compound, symmetry, system, functional, hole mass (harmonic mean over directions) [m_e], energy relative to the unstrained cell [meV/atom], "uniaxial stress, positive in tension [GPa]"
LaBiAl2O6, I-42m, +0.75% uniaxial strain along [100], DFT-PBEsol, 1.270, 0.488, 2.190